Relaxed structures from a DFT study of these cases:
- interstitial F in CuAl (C2/m)
- off-center F on Al's site in CuAl (C2/m)
- interstitial F next to a vacancy of Cu in CuAl (C2/m)
- F at a vacancy of Cu near Cu on Al's site in CuAl (C2/m)

They can include metastable forms and reference structures, such as a clean host or a free molecule. Learned potentials proposed many of the starting structures, and made any amorphous part.

A periodic cell (Al119Cu120F), relaxed in r2SCAN:
240
Lattice="-8.0556 -12.1939 -5.623 -8.0556 12.1939 -5.623 15.8991 0 -5.6252" pbc="T T T"
Cu -2.415 0 -15.584
Al -0.158 0.001 -14.278
Al -2.167 -2.025 -14.063
Al -2.184 2.032 -14.054
Al -4.202 0.002 -13.85
Al 1.803 -2.033 -13.849
Al 1.798 2.027 -13.843
Cu 5.693 -8.131 -12.597
Cu -0.284 -6.104 -12.594
Cu 5.703 -4.069 -12.6
Cu -0.286 -2.032 -12.602
Cu -6.287 0.003 -12.595
Cu 5.703 -0.004 -12.602
Cu -0.294 2.032 -12.599
Cu 5.693 4.062 -12.592
Cu -0.308 6.092 -12.584
Cu 4.05 -6.097 -12.535
Cu -1.935 -4.068 -12.543
Cu -7.93 -2.032 -12.523
Cu 4.06 -2.035 -12.531
Cu -1.937 0.003 -12.531
Cu -7.929 2.037 -12.521
Cu 4.051 2.029 -12.532
Cu -1.947 4.06 -12.523
Cu 4.043 6.079 -12.514
Cu 5.66 8.099 -12.52
Al 6.387 -10.158 -11.267
Al 0.405 -8.133 -11.266
Al 6.385 -6.101 -11.272
Cu -4.134 -4.066 -11.258
Al 0.411 -4.07 -11.287
Al -5.586 -2.031 -11.274
Cu 1.866 -2.032 -11.262
Al 6.408 -2.037 -11.278
Al -11.572 0.001 -11.273
Cu -4.137 0.001 -11.253
Al 0.41 0.003 -11.278
Al -5.588 2.032 -11.263
Al 6.396 2.027 -11.276
Al 0.402 4.065 -11.273
Cu 1.857 6.107 -11.262
Al 0.4 8.138 -11.283
Al 6.382 10.152 -11.288
Al 3.31 -8.134 -11.225
Al -2.681 -6.099 -11.223
Cu 1.858 -6.101 -11.246
Al 3.311 -4.067 -11.223
Cu 7.841 -4.062 -11.24
Cu -10.124 -2.035 -11.244
Al -2.682 -2.032 -11.241
Al -8.674 0.002 -11.214
Al 3.314 -0.001 -11.222
Cu -10.124 2.04 -11.242
Al -2.69 2.034 -11.221
Cu 1.855 2.031 -11.245
Cu -4.141 4.067 -11.241
Al 3.304 4.059 -11.216
Cu 7.845 4.057 -11.241
Al -2.691 6.097 -11.218
Al 6.398 6.083 -11.247
Cu 7.842 8.126 -11.241
Cu 7.838 12.183 -11.246
Al 3.315 8.136 -11.143
Cu 5.64 -8.132 -9.961
Cu -0.34 -6.096 -9.96
Cu -6.337 -4.062 -9.975
Cu 5.642 -4.066 -9.967
Cu -12.317 -2.035 -9.967
Cu -0.322 -2.03 -9.996
Cu -6.333 -0.001 -9.967
Cu 5.653 -0.004 -9.972
Cu -12.321 2.032 -9.964
Cu -0.343 2.032 -9.962
Cu 5.651 4.055 -9.957
Cu -0.339 6.1 -9.967
Cu 3.994 -10.176 -9.899
Cu -1.989 -8.129 -9.894
Cu 3.999 -6.103 -9.898
Cu -1.983 -4.068 -9.91
Cu -7.968 -2.033 -9.891
Cu 4.014 -2.034 -9.902
Cu -13.965 -0.003 -9.897
Cu -1.982 0.005 -9.917
Cu -7.973 2.038 -9.89
Cu 4.006 2.032 -9.897
Cu -6.331 4.064 -9.95
Cu -1.992 4.065 -9.893
Cu 4.006 6.087 -9.886
Cu -1.992 8.13 -9.896
Cu 5.659 8.125 -9.927
Cu 3.999 10.189 -9.895
Al -4.08 -8.126 -8.651
Al 7.882 -8.147 -8.656
Al -4.092 -4.067 -8.675
Al -10.059 -2.034 -8.65
Al 1.93 -2.019 -8.676
Al 7.904 -0.013 -8.657
Al 1.914 2.03 -8.653
Al 1.91 6.096 -8.653
Al -4.087 8.129 -8.653
Al 1.906 -10.161 -8.648
Al -10.062 -6.105 -8.647
Al 1.913 -6.098 -8.647
Al 7.892 -4.047 -8.632
Al -4.069 -0.003 -8.645
Al -10.064 2.027 -8.647
Al 7.918 4.04 -8.642
Al -4.081 4.062 -8.643
Al -10.075 6.096 -8.626
Al 7.912 8.123 -8.648
Al 1.906 10.162 -8.646
Al -0.092 -4.055 -8.452
Al -0.108 -8.128 -8.43
Al -6.102 -6.087 -8.424
Al 5.879 -6.097 -8.433
Al -12.078 -4.069 -8.437
Al -6.086 -2.035 -8.418
Al 5.901 -2.033 -8.437
Al -12.079 -0.003 -8.437
Al -0.124 -0.005 -8.421
Cu 11.859 -0.02 -8.424
Al -6.086 2.017 -8.421
Al 5.892 2.026 -8.436
Al -12.084 4.067 -8.439
Al -0.107 4.067 -8.436
Al -6.121 6.107 -8.426
Al 5.891 6.079 -8.426
Al -0.107 8.133 -8.438
Al 11.715 -4.085 -8.296
Al -2.128 -2.04 -8.314
Al 9.982 -1.943 -8.298
Al -2.123 -10.16 -8.219
Al -8.129 -8.152 -8.224
Al 3.861 -8.131 -8.217
Al 9.816 -6.152 -8.24
Al -2.122 -6.087 -8.212
Al -8.096 -4.064 -8.204
Al 3.87 -4.063 -8.22
Al -8.096 -0.003 -8.207
Al 3.883 0.003 -8.221
Al 9.906 1.941 -8.2
Al -2.128 2.032 -8.213
Al -8.119 4.066 -8.215
Al 3.87 4.056 -8.213
Al -2.127 6.101 -8.22
Al 9.859 6.084 -8.222
Al 3.863 8.13 -8.211
Al -8.18 8.188 -8.222
Al -2.125 10.159 -8.22
Cu -4.21 -10.156 -6.971
Cu 1.772 -8.126 -6.965
Cu -4.213 -6.096 -6.977
Cu 1.783 -4.067 -6.978
Cu -4.18 -2.013 -6.997
Cu 7.811 -2.029 -7.006
Cu 1.794 0.014 -6.988
Cu 7.779 2.03 -6.979
Cu 1.776 4.068 -6.973
Cu -4.221 6.091 -6.973
Cu 1.771 8.127 -6.975
Cu -4.219 10.16 -6.977
Cu -5.863 -8.13 -6.908
Cu 0.125 -6.094 -6.907
Cu 6.112 -4.065 -6.902
Cu -5.826 -4.049 -6.853
Cu 12.124 -2.052 -6.86
Cu 0.199 -2.02 -6.943
Cu -5.83 -0.021 -6.871
Cu 6.128 -0.001 -6.904
Cu 13.743 0.02 -6.943
Cu -4.206 1.987 -6.946
Cu 0.131 2.043 -6.911
Cu 12.121 2.054 -6.899
Cu -5.864 4.059 -6.911
Cu 6.123 4.06 -6.902
Cu 0.128 6.098 -6.905
Cu -5.877 8.13 -6.916
Cu -1.972 -1.926 -5.863
Al -3.51 -3.999 -5.696
Al 8.462 -0.002 -5.653
Al 11.367 0.007 -5.711
Al -3.525 4.046 -5.651
Al -3.524 8.125 -5.656
Al -6.609 -10.165 -5.605
Cu -8.063 -8.137 -5.627
Al -3.521 -8.114 -5.645
Al -0.625 -8.114 -5.591
Al -6.625 -6.109 -5.602
Cu -2.08 -6.054 -5.61
Al 2.459 -6.092 -5.635
Cu 3.917 -4.062 -5.62
Al -0.597 -4.036 -5.639
Al 2.468 -2.029 -5.644
Al 5.378 -2.031 -5.608
Cu 9.908 -2.027 -5.613
Cu -8.048 -0.016 -5.625
Al -0.574 0.023 -5.592
Cu 3.926 0.002 -5.623
Al -6.609 2.03 -5.594
Cu -2.076 2.007 -5.627
Al 2.467 2.033 -5.648
Al 5.377 2.032 -5.601
Cu 9.911 2.032 -5.616
Al -0.623 4.06 -5.595
Cu 3.921 4.063 -5.622
Al -6.602 6.093 -5.595
Cu -2.07 6.09 -5.623
Al 2.471 6.097 -5.64
Al -0.62 8.127 -5.596
Al -6.607 10.156 -5.6
Al -6.505 -2.043 -5.515
Al -3.577 -0.126 -5.394
Cu -5.914 -8.137 -4.275
Cu -4.284 -6.072 -4.344
Cu 0.064 -6.078 -4.274
Cu 1.711 -4.057 -4.329
Cu 0.024 -2.025 -4.256
Cu 7.71 -2.031 -4.347
Cu -5.92 0.023 -4.277
Cu 1.726 0 -4.341
Cu 6.068 0 -4.274
Cu -4.277 2.027 -4.345
Cu 0.061 2.036 -4.258
Cu 7.714 2.032 -4.34
Cu -5.904 4.057 -4.275
Cu 1.722 4.065 -4.337
Cu -4.26 6.092 -4.34
Cu 0.08 6.097 -4.271
Cu -5.904 8.124 -4.276
Cu -5.968 -4.125 -4.246
F -3.169 -3.17 -3.945
Al -2.137 -1.759 -3.127
Al 3.976 -0.001 -3.029
Al -2.068 1.933 -3.046
Al 1.943 -2.027 -2.816
Al 7.948 0 -2.812
Al 1.965 2.034 -2.814
Al -4.025 4.049 -2.814
Al -0.035 0.025 -2.569
Cu 2.205 0 -1.276

A periodic cell (Al119Cu120F), relaxed in r2SCAN:
240
Lattice="-8.0556 -12.1939 -5.623 -8.0556 12.1939 -5.623 15.8991 0 -5.6252" pbc="T T T"
Cu -2.398 0 -15.586
Al -0.149 0.003 -14.275
Al -2.159 -2.028 -14.072
Al -2.164 2.032 -14.064
Al 3.804 4.057 -14.049
Al -4.186 -0.001 -13.851
Al 1.8 -2.031 -13.843
Al 1.801 2.029 -13.844
Cu 5.696 -8.105 -12.597
Cu -0.288 -6.1 -12.593
Cu 5.697 -4.058 -12.596
Cu -0.29 -2.03 -12.588
Cu -6.279 -0.003 -12.608
Cu 5.695 0 -12.598
Cu -0.286 2.03 -12.598
Cu 5.697 4.058 -12.592
Cu -0.283 6.095 -12.601
Cu 4.054 -6.087 -12.521
Cu -1.942 -4.064 -12.539
Cu -7.935 -2.029 -12.535
Cu 4.047 -2.029 -12.531
Cu -1.936 -0.001 -12.534
Cu -7.927 2.028 -12.531
Cu 4.049 2.026 -12.52
Cu -1.93 4.058 -12.538
Cu 4.026 6.064 -12.529
Cu 5.644 8.028 -12.465
Al 6.403 -10.145 -11.279
Al 0.407 -8.132 -11.27
Al 6.399 -6.088 -11.27
Cu -4.134 -4.061 -11.256
Al 0.402 -4.064 -11.273
Cu -10.14 -2.026 -11.258
Al -5.586 -2.03 -11.282
Al 6.389 -2.03 -11.267
Al -11.604 -0.008 -11.295
Cu -4.132 -0.002 -11.252
Al 0.4 -0.001 -11.26
Al -5.581 2.026 -11.278
Al 6.386 2.025 -11.266
Al 0.402 4.062 -11.271
Al 0.413 8.132 -11.278
Al 3.316 8.144 -11.271
Al 6.376 10.153 -11.323
Al 3.305 -8.123 -11.212
Al -2.68 -6.095 -11.22
Cu 1.857 -6.095 -11.242
Al 3.307 -4.06 -11.218
Al -2.679 -2.032 -11.233
Cu 1.855 -2.031 -11.243
Al -8.682 0.002 -11.224
Al 3.306 -0.003 -11.216
Cu 7.839 -0.003 -11.246
Cu -10.126 2.034 -11.246
Al -2.675 2.027 -11.227
Cu 1.852 2.027 -11.234
Cu -4.123 4.053 -11.25
Al 3.301 4.055 -11.208
Al -2.661 6.088 -11.228
Cu 1.855 6.099 -11.245
Al 6.404 6.061 -11.221
Cu 7.841 8.121 -11.208
Cu 5.653 -8.125 -9.962
Cu -0.339 -6.099 -9.968
Cu -6.337 -4.056 -9.976
Cu 5.651 -4.064 -9.96
Cu -12.322 -2.032 -9.971
Cu -6.339 0.003 -9.98
Cu 5.641 -0.004 -9.955
Cu -12.319 2.031 -9.968
Cu -0.339 2.026 -9.96
Cu -6.329 4.056 -9.973
Cu -0.331 6.095 -9.966
Cu 4.007 -10.164 -9.902
Cu -1.983 -8.129 -9.9
Cu 4.003 -6.093 -9.89
Cu -1.986 -4.064 -9.901
Cu -7.983 -2.028 -9.899
Cu -0.331 -2.031 -9.944
Cu 4 -2.032 -9.889
Cu -13.964 0.007 -9.909
Cu -1.986 0.001 -9.897
Cu -7.979 2.036 -9.895
Cu 3.988 2.023 -9.876
Cu 5.641 4.047 -9.95
Cu -1.979 4.056 -9.898
Cu 4.008 6.106 -9.911
Cu -1.986 8.126 -9.902
Cu 5.656 8.124 -9.916
Cu 4.008 10.157 -9.916
Al 1.914 -10.161 -8.654
Al 7.915 -8.119 -8.65
Al -10.071 -6.091 -8.652
Al -4.087 -4.065 -8.663
Al 7.912 -4.057 -8.656
Al -10.07 -2.028 -8.653
Al -4.08 0.003 -8.652
Al -4.069 4.048 -8.652
Al 1.916 6.094 -8.656
Al -4.089 8.133 -8.667
Al 1.908 10.166 -8.665
Al -4.068 -8.105 -8.649
Al 1.911 -6.1 -8.649
Al 1.915 -2.029 -8.638
Al 7.905 -0.01 -8.649
Al -10.069 2.036 -8.647
Al 1.895 2.012 -8.624
Al 7.9 4.068 -8.649
Al -10.089 6.077 -8.644
Al 7.909 8.121 -8.635
Al -6.042 6.068 -8.466
Al -0.11 -8.132 -8.432
Al -6.096 -6.083 -8.436
Al 5.888 -6.095 -8.433
Al -12.081 -4.063 -8.435
Al -0.097 -4.075 -8.44
Al -6.099 -2.025 -8.443
Al 5.887 -2.032 -8.432
Al -12.085 0.003 -8.44
Al -0.133 0.002 -8.392
Al 11.849 0.022 -8.421
Al -6.092 2.027 -8.436
Al 5.884 2.022 -8.431
Al -0.103 4.057 -8.433
Al 11.859 4.082 -8.43
Al 5.87 6.084 -8.415
Al -0.108 8.132 -8.443
Al -2.143 -2.04 -8.251
Al -2.123 -10.161 -8.225
Al -8.102 -8.12 -8.209
Al 3.871 -8.133 -8.219
Al -2.113 -6.081 -8.216
Al 9.871 -6.069 -8.218
Al -8.112 -4.061 -8.219
Al 3.864 -4.061 -8.218
Al 9.893 -2.046 -8.211
Al -8.112 0.005 -8.219
Al 3.855 -0.004 -8.196
Al -2.12 2.033 -8.214
Al 9.851 2.038 -8.223
Al 3.861 4.049 -8.212
Al -8.104 4.082 -8.213
Al -2.117 6.095 -8.227
Al 9.858 6.1 -8.216
Al 3.854 8.137 -8.224
Al -2.153 10.155 -8.224
Al -8.136 7.901 -8.085
Cu -4.21 -10.156 -6.968
Cu 1.778 -8.138 -6.979
Cu -4.209 -6.09 -6.975
Cu 1.772 -4.052 -6.953
Cu -4.225 -2.021 -6.988
Cu 7.779 -2.031 -6.981
Cu 12.206 -2.032 -6.999
Cu -4.21 2.016 -6.968
Cu 7.765 2.03 -6.971
Cu 1.776 4.066 -6.973
Cu -4.201 6.091 -6.972
Cu 1.77 8.132 -6.98
Cu -4.29 10.158 -7.02
Cu -5.848 -8.112 -6.901
Cu 0.132 -6.1 -6.904
Cu -5.859 -4.058 -6.904
Cu 6.132 -4.064 -6.912
Cu 0.12 -2.029 -6.93
Cu -5.859 -0.001 -6.899
Cu 1.751 -0.027 -6.915
Cu 6.121 -0.004 -6.902
Cu 13.734 0.052 -6.925
Cu 0.121 2.006 -6.87
Cu 12.098 2.057 -6.905
Cu -5.849 4.055 -6.905
Cu 6.119 4.061 -6.906
Cu 0.13 6.101 -6.911
Cu -5.86 8.118 -6.924
Al 2.499 -6.118 -5.675
Al -3.495 -4.055 -5.673
Cu -2.058 -2.062 -5.734
Al 8.47 -0.004 -5.65
Al 2.475 6.106 -5.655
Al -3.533 8.14 -5.667
Al -6.598 -10.166 -5.634
Cu -8.049 -8.122 -5.622
Al -3.514 -8.122 -5.639
Al -0.612 -8.125 -5.595
Al -6.596 -6.088 -5.591
Cu -2.057 -6.097 -5.634
Cu -8.051 -4.058 -5.622
Cu 3.944 -4.077 -5.646
Al -0.562 -4.024 -5.596
Al -6.603 -2.033 -5.589
Al 2.422 -2.044 -5.563
Al 5.36 -2.035 -5.602
Cu 9.928 -2.032 -5.64
Al -3.478 -0.019 -5.608
Cu 3.919 -0.006 -5.614
Al 11.382 -0.011 -5.622
Al -6.607 2.029 -5.601
Cu -2.055 2.026 -5.636
Al 2.477 2.035 -5.644
Al 5.373 2.031 -5.6
Cu 9.914 2.029 -5.623
Cu -8.052 4.051 -5.619
Al -3.51 4.062 -5.646
Al -0.625 4.078 -5.616
Cu 3.925 4.068 -5.621
Al -6.599 6.092 -5.616
Cu -2.07 6.108 -5.626
Al -0.625 8.138 -5.607
Al -6.591 10.153 -5.584
Cu -8.052 12.185 -5.621
Al -0.579 -0.112 -5.391
Cu 1.783 -4.144 -4.35
Cu -4.278 -2.04 -4.371
Cu -4.27 2.038 -4.352
Cu 1.728 4.095 -4.353
Cu -5.902 -8.129 -4.28
Cu -4.25 -6.085 -4.336
Cu 0.072 -6.066 -4.264
Cu -5.883 -4.065 -4.26
Cu 7.708 -2.032 -4.345
Cu -5.911 0.004 -4.278
Cu 1.738 0.026 -4.272
Cu 6.071 0.001 -4.28
Cu 7.72 2.031 -4.344
Cu 0.087 2.091 -4.283
Cu -5.91 4.065 -4.275
Cu -4.265 6.102 -4.348
Cu 0.075 6.11 -4.277
Cu -5.907 8.119 -4.265
Cu -2.052 -1.248 -3.423
Al -2.051 2.091 -3.056
Al 3.985 0.003 -3.029
Al -3.889 -4.014 -2.873
F -0.086 -2.501 -2.856
Al 1.751 -2.05 -2.91
Al 7.944 -0.002 -2.815
Al 2.005 2.088 -2.839
Al -0.083 0.28 -2.54
Cu 2.151 -0.026 -1.36

A periodic cell (Al119Cu120F), relaxed in r2SCAN:
240
Lattice="-8.0556 -12.1939 -5.623 -8.0556 12.1939 -5.623 15.8991 0 -5.6252" pbc="T T T"
Cu -2.401 -0.01 -15.581
Al -0.153 0.003 -14.279
Al 3.808 -4.062 -14.055
Al -2.159 -2.036 -14.075
Al -8.155 0.005 -14.056
Al 3.808 0.003 -14.062
Al -2.172 2.031 -14.058
Al 1.793 -2.032 -13.85
Al -4.188 -0.002 -13.845
Al 1.798 2.038 -13.843
Cu 5.697 -8.129 -12.596
Cu -0.293 -6.1 -12.591
Cu 5.692 -4.069 -12.601
Cu -0.291 -2.034 -12.598
Cu -6.274 0.001 -12.594
Cu 5.687 0 -12.602
Cu -0.292 2.027 -12.589
Cu 5.699 4.062 -12.598
Cu -0.29 6.091 -12.595
Cu 4.046 6.101 -12.557
Cu 4.046 -6.1 -12.53
Cu -1.938 -4.066 -12.536
Cu -7.925 -2.029 -12.537
Cu 4.045 -2.033 -12.535
Cu -1.937 -0.005 -12.539
Cu -7.927 2.044 -12.529
Cu 4.047 2.034 -12.535
Cu -1.94 4.058 -12.53
Cu 5.68 8.073 -12.535
Al 6.392 10.156 -11.36
Al 6.398 -10.155 -11.265
Al 0.401 -8.131 -11.267
Al 6.387 -6.1 -11.272
Al 0.401 -4.066 -11.268
Al -5.587 -2.035 -11.277
Cu 1.856 -2.034 -11.253
Al 6.386 -2.035 -11.28
Al -11.575 0.011 -11.268
Al 0.401 -0.006 -11.26
Al -5.584 2.033 -11.277
Al 6.392 2.03 -11.277
Al 0.403 4.06 -11.269
Cu 1.858 6.096 -11.253
Al 6.403 6.081 -11.255
Al 0.405 8.126 -11.278
Al 3.31 8.129 -11.252
Al 3.31 -8.136 -11.224
Cu 7.847 -8.123 -11.242
Al -2.682 -6.099 -11.225
Cu 1.854 -6.101 -11.242
Cu -4.133 -4.066 -11.248
Al 3.305 -4.068 -11.218
Cu 7.832 -4.071 -11.247
Cu -10.124 -2.032 -11.249
Al -2.674 -2.038 -11.214
Al -8.678 0.011 -11.232
Cu -4.131 -0.006 -11.235
Al 3.307 0 -11.224
Al -2.68 2.028 -11.22
Cu 1.855 2.031 -11.244
Cu -10.125 2.056 -11.247
Cu -4.134 4.065 -11.245
Al 3.311 4.066 -11.228
Al -2.676 6.091 -11.222
Cu 5.65 -8.133 -9.961
Cu -0.342 -6.094 -9.955
Cu -6.345 -4.073 -9.987
Cu 5.648 -4.068 -9.968
Cu -12.321 -2.029 -9.963
Cu -0.346 -2.04 -9.967
Cu -6.327 0.001 -9.957
Cu 5.65 -0.001 -9.974
Cu -12.318 2.044 -9.962
Cu -6.335 4.071 -9.97
Cu 5.65 4.059 -9.96
Cu -0.336 6.093 -9.964
Cu 5.657 8.133 -9.957
Cu 4.005 -10.17 -9.907
Cu -1.989 -8.127 -9.892
Cu -7.975 -6.085 -9.89
Cu 4.002 -6.103 -9.898
Cu -1.988 -4.073 -9.899
Cu -7.992 -2.031 -9.913
Cu 4.012 -2.036 -9.904
Cu -13.966 0.001 -9.905
Cu -1.983 -0.007 -9.902
Cu -7.98 2.046 -9.906
Cu -0.339 2.023 -9.949
Cu 4.004 2.033 -9.9
Cu -1.987 4.059 -9.894
Cu 4.007 6.099 -9.91
Cu -1.982 8.124 -9.896
Cu 4.006 10.159 -9.905
Al 1.915 -10.159 -8.651
Al -10.076 -2.037 -8.652
Al 1.931 -2.043 -8.669
Al -10.072 2.038 -8.654
Al 1.914 2.023 -8.65
Al -4.083 4.076 -8.653
Al 1.918 6.093 -8.659
Al 7.901 8.121 -8.653
Al 1.919 10.162 -8.651
Al -4.081 -8.129 -8.644
Al 7.906 -8.123 -8.645
Al -10.07 -6.095 -8.65
Al 1.913 -6.097 -8.645
Al -4.083 -4.064 -8.645
Al 7.892 -4.072 -8.648
Al -4.055 -0.036 -8.622
Al 7.884 -0.005 -8.638
Al 7.905 4.055 -8.646
Al -10.046 6.087 -8.64
Al -4.067 8.119 -8.644
Al -6.131 -2.055 -8.458
Al -6.091 2.044 -8.451
Al -0.104 -8.12 -8.432
Al -6.092 -6.094 -8.432
Al 5.884 -6.099 -8.434
Al -0.118 -4.063 -8.413
Al 5.886 -2.036 -8.436
Al -0.127 -0.027 -8.407
Al 5.886 2.028 -8.435
Al -12.084 4.074 -8.435
Al -0.105 4.065 -8.434
Al -6.129 6.108 -8.422
Al 5.881 6.093 -8.433
Al -0.098 8.13 -8.442
Al -8.147 0.007 -8.251
Al -8.196 8.24 -8.266
Al -2.12 -10.153 -8.215
Al -8.113 -8.122 -8.217
Al 3.867 -8.132 -8.22
Al -2.13 -6.102 -8.216
Al 9.864 -6.069 -8.22
Al -8.122 -4.069 -8.226
Al 3.877 -4.076 -8.22
Al -2.105 -2.091 -8.156
Al 9.853 -2.049 -8.196
Al 3.89 0.001 -8.231
Al -2.13 2.037 -8.218
Al 9.861 2.003 -8.215
Al -8.114 4.064 -8.226
Al 3.866 4.061 -8.219
Al -2.122 6.099 -8.219
Al 9.851 6.091 -8.215
Al 3.868 8.128 -8.228
Al -2.117 10.158 -8.221
Cu -4.216 -10.146 -6.965
Cu 1.778 -8.127 -6.974
Cu -4.221 -6.075 -6.958
Cu 1.796 -4.073 -6.974
Cu -4.271 -2.06 -6.998
Cu 7.757 -2.035 -6.968
Cu -5.941 -0.005 -6.981
Cu 1.823 -0.004 -7.005
Cu -4.215 2.033 -6.97
Cu 7.764 2.033 -6.97
Cu 1.776 4.059 -6.974
Cu -4.223 6.109 -6.981
Cu 1.782 8.128 -6.982
Cu -4.202 10.164 -6.962
Cu -5.859 -8.123 -6.898
Cu 0.133 -6.077 -6.894
Cu -5.879 -4.07 -6.899
Cu 6.119 -4.068 -6.902
Cu 0.185 -2.06 -6.923
Cu 12.103 -2.037 -6.898
Cu 6.118 0 -6.896
Cu 13.735 0.035 -6.924
Cu 0.114 2.027 -6.91
Cu 12.1 2.023 -6.932
Cu -5.867 4.066 -6.915
Cu 6.115 4.063 -6.908
Cu 0.134 6.11 -6.916
Cu -5.865 8.126 -6.906
Al -3.476 -3.964 -5.669
Al -3.798 -0.031 -5.671
Al 2.472 6.093 -5.653
Al -6.602 -10.16 -5.588
Al -3.513 -8.095 -5.64
Al -0.627 -8.098 -5.601
Al -6.597 -6.092 -5.585
Al 2.472 -6.095 -5.643
Cu -2.069 -6.015 -5.625
Cu 3.935 -4.07 -5.623
Al -0.669 -3.961 -5.591
Al -6.625 -2.037 -5.599
Al 2.477 -2.036 -5.636
Al 5.378 -2.034 -5.592
Cu 9.909 -2.034 -5.619
F -2.068 -0.385 -5.588
Cu -8.065 -0.001 -5.628
Al -0.338 -0.034 -5.593
Cu 3.931 -0.001 -5.616
Al 8.459 0 -5.648
Al 11.364 -0.004 -5.627
Al -6.589 2.022 -5.595
Al 2.462 2.026 -5.636
Al 5.376 2.034 -5.594
Cu 9.912 2.029 -5.625
Cu -2.068 2.197 -5.621
Cu -8.05 4.052 -5.621
Al -3.57 4.094 -5.644
Al -0.569 4.097 -5.598
Cu 3.92 4.058 -5.619
Al -6.601 6.092 -5.588
Cu -2.07 6.085 -5.624
Cu -8.052 8.124 -5.633
Al -3.519 8.127 -5.641
Al -0.624 8.127 -5.615
Al -6.606 10.16 -5.601
Cu -4.366 -2.056 -4.378
Cu -5.908 -8.124 -4.27
Cu -4.253 -6.067 -4.331
Cu 0.08 -6.068 -4.29
Cu -5.916 -4.075 -4.251
Cu 1.747 -4.082 -4.328
Cu 0.166 -2.061 -4.3
Cu 7.721 -2.034 -4.338
Cu 1.796 0.005 -4.254
Cu 6.078 0.001 -4.271
Cu -4.239 2.018 -4.319
Cu 0.077 2.029 -4.278
Cu 7.72 2.035 -4.334
Cu -5.907 4.056 -4.27
Cu 1.731 4.067 -4.331
Cu -4.268 6.11 -4.33
Cu -5.913 8.129 -4.273
Cu -5.939 -0.005 -4.231
Al 4.011 0.013 -2.998
Al -1.994 2.036 -3.015
Al -3.892 -3.981 -2.895
Cu -1.966 -2.073 -2.914
Al -3.925 -0.089 -2.871
Al 1.995 -2.054 -2.801
Al 1.933 2.038 -2.784
Al -4.027 4.064 -2.81
Al -0.148 -0.142 -2.647
Cu 2.176 -0.003 -1.309
Cu 0.002 -0.001 -0.014
